crystal  symmetry  case  functional  remark  calculated band gap [eV]
CRhTi₂  P6₃/mmc, #194  same cell size and shape as V₂RhC  HSEsol+SOC  -  0.00
ordered CdSe₀.₂₅S₀.₇₅  P4̄3m, #215  -  evGW0@r2SCAN  -  1.90
NiAs-type NbS  -  -2% axial strain in the [11̄00] direction  hybrid DFT (HSE06)  -  0.00
Li2ZnCdIn2Se6  P1  -  sX-LDA  -  1.95
Li₂S₂ScSe₂Tl  P1, #1  -  DD-r2SCANH  -  2.99
RuW₂  P4/mmm, #123  -  DFT-PBEsol  -  0.00
STe₂Zn₃  P3̄m1, #164  -  HISS  -  0.00
ordered In₀.₄Ga₀.₂Al₀.₄Sb  R3m, #160  1 GPa  HLE17  doubtful: the gap is so narrow that the bands may be crossed or inverted  0.06
CHfSeZr  R3m, #160  same cell size and shape as HfZrCS  hybrid DFT (HSE06)  -  0.00
Co₂FeRuSc₂Zr₂  I4mm, #107  -  optB88-vdW  -  0.00
AlGaPdRu  Pmmm, #47  -  TPSS  -  0.00
YRu2GeSi  I4mm  -  DFT-PBEsol  -  0.00
Si5C  Imm2  -  hybrid DFT (HSE06)  doubtful  0.21
AlBCr₂  P6₃/mmc, #194  -0.8% axial strain in the [112̄0] direction  HLE17  -  0.00
AsBr₂ClSr₃  P4/mmm, #123  -  LAK  -  1.96
MoRu₉Ti₂  P3̄m1, #164  -  hybrid DFT (HSE06)  -  0.00